{"compound": "luzonite Ga0.75Al0.25As", "space_group": "P-43m, No. 215", "system": "Ni_Al, ordered alloy", "method": "HSE06 hybrid DFT", "distance between Ni and its nearest neighbor As in the 0 charge state [Å]": 2.37, "nickel displacement from the lattice site in the 0 charge state [Å]": 0.02, "distance between Ni and its nearest neighbor As in the -1 charge state [Å]": 2.37, "nickel displacement from the lattice site in the -1 charge state [Å]": 0.14, "distance between Ni and its nearest neighbor As in the -2 charge state [Å]": 2.35, "nickel displacement from the lattice site in the -2 charge state [Å]": 0.01}